DFT results

r2SCAN ΔSCF on r2SCAN+rVV10 geometries run on bare TiN(100), surface N atom (bonded to 6 Ti; 2.2 Å below the surface's top heavy atom; one of 13 alike) (remark: its lab check passed, but had no case like this) finished: N 1s core-electron binding energy (CEBE) from E_F on a scale anchored to one measured line = 397.44 eV, N 1s chemical shift referenced to the substrate's own N 1s line = 0.22 eV, N 1s initial-state shift vs. the substrate line = 0.18 eV, final-state term of ΔE_B(N 1s) relative to the substrate peak = 0.04 eV